We ran r²SCAN+rVV10 on orthorhombic CrBi2SbS6 [Pmn2_1] and found that its formation energy is -0.55 eV/atom.